Calculated properties

formula & symmetry & system & theory & remark & result \\
\hline
Ta$_{6}$W intermetallic & No. 148 & - & EAM (force field) & - & elastic constant C$_{44}$ 69.07 GPa; Poisson's ratio (Voigt–Reuss–Hill average) 0.335; longitudinal wave speed c$_{L}$ in a polycrystal 4.261 km/s; v$_{t}$ (polycrystal) 2.125 km/s; Θ$_{D}$ (elastic) 272.6 K \\
C$_{6}$H$_{6}$N$_{2}$OTe$_{2}$ & No. 4 & - & LDA & doubtful & CBM effective mass 8.52 m₀ \\
Ni3Co2 & Cmmm & - & r2SCAN & without LO-TO splitting & highest optical phonon frequency at Γ 337 cm^-1 \\
yttrium scandium indium nitride (YScIn$_{2}$N$_{4}$) & No. 119 & constrained to the YScGa$_{2}$N$_{4}$ lattice & r²SCANh & - & threshold energy for strong absorption (10 per micrometer) 4.094 eV; reflectance at 589 nm 21.32 %; index of refraction at 589 nm 2.715; extinction coefficient κ (λ = 589 nm) 0.000; index of refraction at 193 nm 3.032; extinction coefficient κ (λ = 193 nm) 1.725 \\